First-principles data

We ran GGA-PBEsol on HfP (Fm-3m) and found that its ΔH_f is -1.3 eV/atom. When Sn2Li (I41/amd) is calculated with r²SCAN, the ΔH_f is -0.1 eV/atom. When Cu4SBr2 (P21) is calculated with r2SCAN+D4, the ΔH_f is -0.3 eV/atom. We ran HSE on InLaO3 (R3c) and found that its ΔH_f is -2.6 eV/atom.